Simulation summary

Within r2SCAN+rVV10 shifted to the HSE06 gap, C$_{16}$H$_{19}$NO$_4$ (#4) is found to have a n(0) of 1.70, an electronic contribution to the dielectric constant of 2.88, a refractive index n (λ = 589 nm) of 1.74, a birefringence Δn at long wavelengths of 0.253, a Δn(589 nm) of 0.303 and an Abbe number (ν$_d$) of 20.